Computed values

| Compound | Symmetry | Theory | E_form [eV atom⁻¹] |
|---|---|---|---|
| ReMoS3Cl | P-1, no. 2 | r²SCAN+rVV10 | -0.87 |